compound	symmetry	case	functional	remark	result
substrate-free ZrO2 film 6 cation layers thick, cut parallel to the (111) plane of the monoclinic P21/c crystal	-	unpassivated slab, 1 Al in place of Zr and 1 interstitial H per 49 Å² in-plane cell, dopants in the second cation plane from the surface	r²SCAN+rVV10	not checked against measurements	reaction energy for Al doping that consumes corundum and H2O and yields monoclinic ZrO2 0.700 eV per Al; doping-induced change in the vacuum level difference (dopant-side surface minus opposite surface) 0.24 eV
zinc-blende GaP	F-43m	B interstitial defect, in the lowest-energy configuration along its migration path	r²SCAN	a rival form or path lies close; not checked against measurements	lowest of the three principal elastic dipole components, charge -1, Fermi level pinned to the VBM (positive = lattice dilation) -2.2 eV; intermediate principal value of the elastic dipole tensor (positive = expansive) for charge state -1, Fermi level at the VBM 1.5 eV; most positive principal value of the elastic dipole tensor for charge state -1, Fermi level pinned at the VBM (positive for an expansive defect) 18.4 eV